{"formula": "Cu diffusion along the Σ9 (221)[1-10] STGB in fcc Au", "xc": "PBEsol", "remark": "the same calculation in r2SCAN missed its lab check; may depend on the cell's width", "migration barrier of the Cu interstitial or interstitialcy (along [11-4]) [eV]": 1.13}
{"formula": "Cu diffusion along the (10-12)[1-210] symmetric tilt grain boundary in hcp Ru", "xc": "PBEsol", "remark": "the same calculation in r2SCAN missed its lab check; may depend on the cell's width", "migration barrier of the Cu interstitial or interstitialcy (along [10-1-1]) [eV]": 2.14}